DFT results

amorphous SiO2 with a surface OH concentration of 4.1 × 10¹⁴ cm⁻², etch step (*O)SiF3 + SF4(g) → *OSF3 + SiF4(g) (SF4 breaking the last Si-O back bond; once the site has reacted with 2 HF), reacting Si initially has nearest neighbors F at 1.56, 1.57 and 1.57 Å and O at 1.60 Å and loses its bond to the one at 1.60 Å, 1.45 nm² cell
functional: r2SCAN+rVV10
remark: this method missed its lab check on barriers; one patch of a glass that a learned potential made; one site of one small amorphous model; the surface is metastable, as it has a lower form
reaction barrier measured from the adsorbed initial state: 0.52 eV
E(TS) − E(separated reactants): 0.02 eV
ΔE‡_rev (from an intermediate): 0.22 eV

amorphous In-Zn-O with In:Zn = 1:1, Zn atom (bonded to 4 O at 1.95 to 2.01 Å), pristine, quenched model 4
functional: r2SCAN
remark: such values missed their lab check; a learned potential made the glass
C_Q (e²qQ/h) of ⁶⁷Zn: 25.1 MHz
EFG tensor asymmetry: 0.03

Σ17 (223)[1-10] symmetric tilt grain boundary in CsCl-type NiAl
functional: r2SCAN
shortest Al–Al interatomic distance: 2.65 angstrom
shortest Al-Ni contact: 2.27 angstrom
shortest Ni–Ni interatomic distance: 2.37 angstrom

*NHN → *NH + *N over W(110)
functional: r2SCAN+rVV10//rev-vdW-DF2
remark: the same calculation in rev-vdW-DF2 missed its lab check
activation energy from the adsorbed reactant: 0.20 eV

H diffusion into the Ni/Si-terminated NiSi(010) surface, axes b < a < c, 1.7 H atoms/nm², from its most stable site on the surface to that up to 2.15 Å deep
functional: rev-vdW-DF2
remark: not checked against measurements
effective barrier for the overall process, ZPE not included: 1.30 eV
zero-point energy (ZPE) contribution to the activation barrier: -0.03 eV
rate prefactor ν at 300 °C: 7.2e+12 s⁻¹

Ir65C35 (amorphous), prepared by the melt-quenching technique
functional: PBEsol
remark: some light atoms bonded to each other; a learned potential made the glass
DOS(EF): 0.58 states/(eV atom)

CoSi (P213), F bound to the Co vacancy, F neighboring 1 Si, incl. Co vacancy formation, μ_F from HF with H2 as product, μ_Co from pure Co
functional: RPBE on rescaled r2SCAN geometries
remark: not checked against measurements
E_sol (no ZPE): 4.26 eV
solution energy E_sol with r²SCAN ZPE: 4.20 eV

wurtzite-phase GaN (0001) layer between two grounded Co (0001) contacts, 8 cation planes thick, hcp Co strained to fit the film, abrupt single-domain model, planes counted from the interface that the polarization points away from
functional: r2SCAN+rVV10
remark: not checked against measurements; an electrode reconstructed
LDOS at EF (cation plane 7): 0.015 per eV per cation
LDOS at EF (cation plane 8): 0.054 per eV per cation